We ran r2SCAN+rVV10 on Sr2MgBiP (Cmc21) and found that its B/G ratio is 1.53, its speed of longitudinal sound waves is 3.91 km s⁻¹, its sound velocity vT (shear mode) is 2.31 km s⁻¹, its average sound speed v_avg is 2.56 km s⁻¹, its Debye temperature (ΘD) is 244 K and its κph,min is 0.49 W/(m K).
We ran r²SCAN on pyrochlore Lu2Ir2O7 (remark: metallic, and in good metals electrons carry most of the heat) and found that its B/G ratio is 2.32, its speed of longitudinal sound waves is 5.68 km s⁻¹, its sound velocity vT (shear mode) is 2.97 km s⁻¹, its average sound speed v_avg is 3.32 km s⁻¹, its Debye temperature (ΘD) is 437 K and its κph,min is 1.3 W/(m K).
We ran r²SCAN on La2Pd2In3 (C2/m) (remark: metallic, and in good metals electrons carry most of the heat) and found that its B/G ratio is 3.14, its speed of longitudinal sound waves is 3.63 km s⁻¹, its sound velocity vT (shear mode) is 1.71 km s⁻¹, its average sound speed v_avg is 1.93 km s⁻¹, its Debye temperature (ΘD) is 199 K and its κph,min is 0.47 W/(m K).
When TaRuSb (No. 216) is calculated with r²SCAN, the B/G ratio is 2.46, the speed of longitudinal sound waves is 5.07 km s⁻¹, the sound velocity vT (shear mode) is 2.60 km s⁻¹, the average sound speed v_avg is 2.91 km s⁻¹, the Debye temperature (ΘD) is 323 K and the κph,min is 0.79 W/(m K).
When Zr4Ru7Ge6 (No. 229) is calculated with r²SCAN, the B/G ratio is 1.75, the speed of longitudinal sound waves is 6.19 km s⁻¹, the sound velocity vT (shear mode) is 3.53 km s⁻¹, the average sound speed v_avg is 3.92 km s⁻¹, the Debye temperature (ΘD) is 465 K and the κph,min is 1.2 W/(m K).
We ran r²SCAN on YbGa2 (No. 194) (remark: metallic, and in good metals electrons carry most of the heat) and found that its B/G ratio is 1.28, its speed of longitudinal sound waves is 3.92 km s⁻¹, its sound velocity vT (shear mode) is 2.42 km s⁻¹, its average sound speed v_avg is 2.67 km s⁻¹, its Debye temperature (ΘD) is 293 K and its κph,min is 0.66 W/(m K).
We ran r²SCAN on NiAsF (No. 4) and found that its B/G ratio is 2.37, its speed of longitudinal sound waves is 5.06 km s⁻¹, its sound velocity vT (shear mode) is 2.63 km s⁻¹, its average sound speed v_avg is 2.94 km s⁻¹, its Debye temperature (ΘD) is 361 K and its κph,min is 0.97 W/(m K).
We ran r²SCAN on Hg2Zn2OF6 (No. 227) and found that its B/G ratio is 3.86, its speed of longitudinal sound waves is 4.45 km s⁻¹, its sound velocity vT (shear mode) is 1.95 km s⁻¹, its average sound speed v_avg is 2.21 km s⁻¹, its Debye temperature (ΘD) is 280 K and its κph,min is 0.85 W/(m K).
We ran r2SCAN+U on namansilite (NaMnSi2O6) and found that its B/G ratio is 1.86, its speed of longitudinal sound waves is 7.86 km s⁻¹, its sound velocity vT (shear mode) is 4.40 km s⁻¹, its average sound speed v_avg is 4.90 km s⁻¹, its Debye temperature (ΘD) is 663 K and its κph,min is 1.9 W/(m K).
We ran r2SCAN+rVV10 on Ba3(BO3)Br3 (No. 2) and found that its B/G ratio is 2.83, its speed of longitudinal sound waves is 3.34 km s⁻¹, its sound velocity vT (shear mode) is 1.64 km s⁻¹, its average sound speed v_avg is 1.84 km s⁻¹, its Debye temperature (ΘD) is 189 K and its κph,min is 0.44 W/(m K).
We ran r²SCAN on Gd2O2(CN2) (No. 164) and found that its B/G ratio is 4.65, its speed of longitudinal sound waves is 5.02 km s⁻¹, its sound velocity vT (shear mode) is 2.05 km s⁻¹, its average sound speed v_avg is 2.32 km s⁻¹, its Debye temperature (ΘD) is 284 K and its κph,min is 0.85 W/(m K).
We ran r²SCAN on Ca5Ta4O15 (No. 165) and found that its B/G ratio is 2.10, its speed of longitudinal sound waves is 6.28 km s⁻¹, its sound velocity vT (shear mode) is 3.39 km s⁻¹, its average sound speed v_avg is 3.78 km s⁻¹, its Debye temperature (ΘD) is 484 K and its κph,min is 1.3 W/(m K).